Within scalar-relativistic ωB97M-V, an isolated pair of neutral Ta and Tl atoms (lowest electronic state found, head-on collision, by centre-of-mass energy) (remark: not checked against measurements; lacks spin-orbit coupling, which matters here) is found to have an apsis of the collision at 1 eV of 2.238 Å, an apsis of the collision at 3 eV of 2.093 Å, an apsis of the collision at 10 eV of 1.847 Å, an apsis of the collision at 30 eV of 1.580 Å and an apsis of the collision at 100 eV of 1.278 Å.
an isolated pair of neutral I and Ir atoms (lowest electronic state found, head-on collision, by centre-of-mass energy) was studied in scalar-relativistic LDA (remark: not checked against measurements), where its apsis of the collision at 300 eV equals 1.014 Å, its apsis of the collision at 1000 eV equals 0.762 Å and its apsis of the collision at 3000 eV equals 0.562 Å.
an isolated pair of neutral Ge and Ir atoms (lowest electronic state found, head-on collision, by centre-of-mass energy) was studied in scalar-relativistic LDA (remark: not checked against measurements), where its apsis of the collision at 300 eV equals 0.898 Å, its apsis of the collision at 1000 eV equals 0.669 Å and its apsis of the collision at 3000 eV equals 0.4958 Å.
Within scalar-relativistic LDA, an isolated pair of neutral Sc and Tc atoms (lowest electronic state found, head-on collision, by centre-of-mass energy) (remark: not checked against measurements) is found to have an apsis of the collision at 1 eV of 1.492 Å, an apsis of the collision at 3 eV of 1.452 Å, an apsis of the collision at 10 eV of 1.357 Å, an apsis of the collision at 30 eV of 1.211 Å, an apsis of the collision at 100 eV of 0.998 Å and an apsis of the collision at 300 eV of 0.797 Å.
a neutral Be atom interacting with a neutral Lu atom in vacuum (lowest electronic state found, head-on collision, by centre-of-mass energy) was studied in scalar-relativistic CCSD(T) (remark: not checked against measurements; less sure, as one determinant describes the pair poorly), where its apsis of the collision at 3 eV equals 1.761 Å and its apsis of the collision at 10 eV equals 1.362 Å.
Within scalar-relativistic PBE0, a neutral H atom interacting with a neutral Br atom in vacuum (lowest electronic state found, head-on collision, by centre-of-mass energy) (remark: not checked against measurements) is found to have an apsis of the collision at 1000 eV of 0.1702 Å and an apsis of the collision at 3000 eV of 0.0887 Å.
an isolated pair of neutral Sr and Sb atoms (lowest electronic state found, head-on collision, by centre-of-mass energy) was studied in scalar-relativistic MP2 (remark: not checked against measurements), where its apsis of the collision at 1000 eV equals 0.697 Å and its apsis of the collision at 3000 eV equals 0.4893 Å.
Within scalar-relativistic MP2, a neutral Na atom interacting with a neutral Ti atom in vacuum (lowest electronic state found, head-on collision, by centre-of-mass energy) (remark: not checked against measurements) is found to have an apsis of the collision at 10 eV of 1.445 Å, an apsis of the collision at 30 eV of 1.171 Å, an apsis of the collision at 100 eV of 0.861 Å, an apsis of the collision at 300 eV of 0.607 Å, an apsis of the collision at 1000 eV of 0.4103 Å and an apsis of the collision at 3000 eV of 0.2539 Å.
an isolated pair of neutral Ni and Ge atoms (lowest electronic state found, head-on collision, by centre-of-mass energy) was studied in scalar-relativistic MP2 (remark: not checked against measurements), where its apsis of the collision at 300 eV equals 0.779 Å.
an isolated pair of neutral Bi atoms (lowest electronic state found, head-on collision, by centre-of-mass energy) was studied in scalar-relativistic LDA (remark: not checked against measurements; lacks spin-orbit coupling, which matters here), where its apsis of the collision at 1 eV equals 2.066 Å, its apsis of the collision at 3 eV equals 1.997 Å, its apsis of the collision at 10 eV equals 1.843 Å, its apsis of the collision at 30 eV equals 1.627 Å and its apsis of the collision at 100 eV equals 1.348 Å.
Within scalar-relativistic LDA, a neutral Cu atom interacting with a neutral Ba atom in vacuum (lowest electronic state found, head-on collision, by centre-of-mass energy) (remark: not checked against measurements) is found to have an apsis of the collision at 1000 eV of 0.641 Å and an apsis of the collision at 3000 eV of 0.4586 Å.
Within scalar-relativistic LDA, an isolated pair of neutral Se and Y atoms (lowest electronic state found, head-on collision, by centre-of-mass energy) (remark: not checked against measurements) is found to have an apsis of the collision at 1000 eV of 0.620 Å and an apsis of the collision at 3000 eV of 0.4403 Å.
Within scalar-relativistic MP2, a neutral Cl atom interacting with a neutral Os atom in vacuum (lowest electronic state found, head-on collision, by centre-of-mass energy) (remark: not checked against measurements; lacks spin-orbit coupling, which matters here) is found to have an apsis of the collision at 1 eV of 1.679 Å, an apsis of the collision at 3 eV of 1.620 Å, an apsis of the collision at 10 eV of 1.484 Å, an apsis of the collision at 30 eV of 1.293 Å and an apsis of the collision at 100 eV of 1.052 Å.
Within scalar-relativistic Hartree-Fock, a neutral Ti atom interacting with a neutral Ir atom in vacuum (lowest electronic state found, head-on collision, by centre-of-mass energy) (remark: not checked against measurements) is found to have an apsis of the collision at 300 eV of 0.850 Å, an apsis of the collision at 1000 eV of 0.633 Å and an apsis of the collision at 3000 eV of 0.4524 Å.
a neutral Na atom interacting with a neutral Ag atom in vacuum (lowest electronic state found, head-on collision, by centre-of-mass energy) was studied in scalar-relativistic r2SCAN (remark: not checked against measurements), where its apsis of the collision at 1000 eV equals 0.502 Å and its apsis of the collision at 3000 eV equals 0.3322 Å.
Within scalar-relativistic PBE0, a neutral V atom interacting with a neutral Kr atom in vacuum (lowest electronic state found, head-on collision, by centre-of-mass energy) (remark: not checked against measurements) is found to have an apsis of the collision at 1000 eV of 0.558 Å and an apsis of the collision at 3000 eV of 0.3871 Å.
Within scalar-relativistic LDA, a neutral C atom interacting with a neutral Zn atom in vacuum (lowest electronic state found, head-on collision, by centre-of-mass energy) (remark: not checked against measurements) is found to have an apsis of the collision at 1000 eV of 0.3526 Å and an apsis of the collision at 3000 eV of 0.2169 Å.
Within scalar-relativistic CCSD(T), an isolated pair of neutral O and Au atoms (lowest electronic state found, head-on collision, by centre-of-mass energy) (remark: not checked against measurements) is found to have an apsis of the collision at 1000 eV of 0.4942 Å and an apsis of the collision at 3000 eV of 0.3338 Å.
Within scalar-relativistic LDA, a neutral O atom interacting with a neutral Fe atom in vacuum (lowest electronic state found, head-on collision, by centre-of-mass energy) (remark: not checked against measurements) is found to have an apsis of the collision at 1 eV of 1.176 Å, an apsis of the collision at 3 eV of 1.139 Å, an apsis of the collision at 10 eV of 1.047 Å, an apsis of the collision at 30 eV of 0.907 Å, an apsis of the collision at 100 eV of 0.713 Å and an apsis of the collision at 300 eV of 0.546 Å.
a neutral He atom interacting with a neutral Zn atom in vacuum (lowest electronic state found, head-on collision, by centre-of-mass energy) was studied in scalar-relativistic MP2 (remark: not checked against measurements), where its apsis of the collision at 1000 eV equals 0.2253 Å and its apsis of the collision at 3000 eV equals 0.126 Å.
Within scalar-relativistic ωB97M-V, a neutral Cl atom interacting with a neutral Ta atom in vacuum (lowest electronic state found, head-on collision, by centre-of-mass energy) (remark: not checked against measurements) is found to have an apsis of the collision at 300 eV of 0.823 Å, an apsis of the collision at 1000 eV of 0.586 Å and an apsis of the collision at 3000 eV of 0.4155 Å.
Within scalar-relativistic MP2, a neutral N atom interacting with a neutral Hg atom in vacuum (lowest electronic state found, head-on collision, by centre-of-mass energy) (remark: not checked against measurements) is found to have an apsis of the collision at 1 eV of 1.999 Å, an apsis of the collision at 3 eV of 1.647 Å, an apsis of the collision at 10 eV of 1.376 Å, an apsis of the collision at 30 eV of 1.152 Å, an apsis of the collision at 100 eV of 0.901 Å and an apsis of the collision at 300 eV of 0.687 Å.
Within scalar-relativistic MP2, a neutral Li atom interacting with a neutral Xe atom in vacuum (lowest electronic state found, head-on collision, by centre-of-mass energy) (remark: not checked against measurements) is found to have an apsis of the collision at 1 eV of 2.145 Å, an apsis of the collision at 3 eV of 1.822 Å, an apsis of the collision at 10 eV of 1.472 Å, an apsis of the collision at 30 eV of 1.136 Å, an apsis of the collision at 100 eV of 0.794 Å and an apsis of the collision at 300 eV of 0.555 Å.
Within scalar-relativistic MP2, a neutral Si atom interacting with a neutral W atom in vacuum (lowest electronic state found, head-on collision, by centre-of-mass energy) (remark: not checked against measurements; lacks spin-orbit coupling, which matters here; less sure, as one determinant describes the pair poorly) is found to have an apsis of the collision at 30 eV of 1.298 Å.
a neutral He atom interacting with a neutral Kr atom in vacuum (lowest electronic state found, head-on collision, by centre-of-mass energy) was studied in scalar-relativistic PBE0 (remark: the same calculation in r2SCAN missed its lab check on noble gases' repulsion below 80 eV), where its apsis of the collision at 1000 eV equals 0.2413 Å and its apsis of the collision at 3000 eV equals 0.1377 Å.
a neutral Sb atom interacting with a neutral Te atom in vacuum (lowest electronic state found, head-on collision, by centre-of-mass energy) was studied in scalar-relativistic LDA (remark: not checked against measurements), where its apsis of the collision at 1 eV equals 1.986 Å, its apsis of the collision at 3 eV equals 1.918 Å, its apsis of the collision at 10 eV equals 1.766 Å, its apsis of the collision at 30 eV equals 1.547 Å, its apsis of the collision at 100 eV equals 1.257 Å and its apsis of the collision at 300 eV equals 1.003 Å.
Within scalar-relativistic MP2, a neutral Si atom interacting with a neutral Co atom in vacuum (lowest electronic state found, head-on collision, by centre-of-mass energy) (remark: not checked against measurements; far from CCSD(T), as second order isn't enough) is found to have an apsis of the collision at 1 eV of 1.439 Å, an apsis of the collision at 3 eV of 1.389 Å, an apsis of the collision at 10 eV of 1.266 Å and an apsis of the collision at 30 eV of 1.089 Å.
Within scalar-relativistic LDA, an isolated pair of neutral Kr and Os atoms (lowest electronic state found, head-on collision, by centre-of-mass energy) (remark: not checked against measurements) is found to have an apsis of the collision at 300 eV of 0.935 Å, an apsis of the collision at 1000 eV of 0.691 Å and an apsis of the collision at 3000 eV of 0.510 Å.
Within scalar-relativistic MP2, a neutral Os atom interacting with a neutral Pt atom in vacuum (lowest electronic state found, head-on collision, by centre-of-mass energy) (remark: not checked against measurements; lacks spin-orbit coupling, which matters here) is found to have an apsis of the collision at 30 eV of 1.454 Å, an apsis of the collision at 100 eV of 1.228 Å and an apsis of the collision at 300 eV of 1.008 Å.
a neutral Br atom interacting with a neutral Cd atom in vacuum (lowest electronic state found, head-on collision, by centre-of-mass energy) was studied in scalar-relativistic CCSD(T) (remark: not checked against measurements), where its apsis of the collision at 1 eV equals 1.976 Å, its apsis of the collision at 3 eV equals 1.865 Å, its apsis of the collision at 10 eV equals 1.663 Å, its apsis of the collision at 30 eV equals 1.423 Å, its apsis of the collision at 100 eV equals 1.143 Å and its apsis of the collision at 300 eV equals 0.908 Å.
a neutral Ne atom interacting with a neutral Cd atom in vacuum (lowest electronic state found, head-on collision, by centre-of-mass energy) was studied in scalar-relativistic ωB97M-V (remark: not checked against measurements), where its apsis of the collision at 1000 eV equals 0.4925 Å and its apsis of the collision at 3000 eV equals 0.3232 Å.
Within scalar-relativistic MP2, a neutral Cs atom interacting with a neutral Hf atom in vacuum (lowest electronic state found, head-on collision, by centre-of-mass energy) (remark: not checked against measurements) is found to have an apsis of the collision at 300 eV of 1.009 Å.